DFT results

When AlH3Cl* dissociation to AlH3* + Cl* on the IrAl(110) surface exposing both Al and Ir is calculated with rev-vdW-DF2, the TS Al···Cl distance (bond cleavage) is 4.83 angstrom, the modulus of the imaginary harmonic frequency of the transition structure on a rigid slab is 57 cm⁻¹, the q_ads(TS), net Bader charge is 0.43 e and the ZPE correction to the forward barrier is -0.03 eV. We ran rev-vdW-DF2 on the reaction AlCl4* → AlCl3* + Cl* on Al-terminated Al3Ta(110) and found that its TS Al···Cl distance (bond cleavage) is 2.99 angstrom, its modulus of the imaginary harmonic frequency of the transition structure on a rigid slab is 50 cm⁻¹, its q_ads(TS), net Bader charge is -1.90 e and its ZPE correction to the forward barrier is 0.00 eV. When the reaction AlCpCl2* → AlCpCl* + Cl* on Al/Sc-terminated Al3Sc(111) is calculated with rev-vdW-DF2, the TS Al···Cl distance (bond cleavage) is 3.08 angstrom, the modulus of the imaginary harmonic frequency of the transition structure on a rigid slab is 43 cm⁻¹, the q_ads(TS), net Bader charge is -1.20 e and the ZPE correction to the forward barrier is -0.01 eV. When dissociation of adsorbed AlCl4 into AlCl3* and Cl* on Al-terminated Al3Ti(110) is calculated with rev-vdW-DF2, the TS Al···Cl distance (bond cleavage) is 2.78 angstrom, the modulus of the imaginary harmonic frequency of the transition structure on a rigid slab is 57 cm⁻¹, the q_ads(TS), net Bader charge is -2.12 e and the ZPE correction to the forward barrier is 0.00 eV.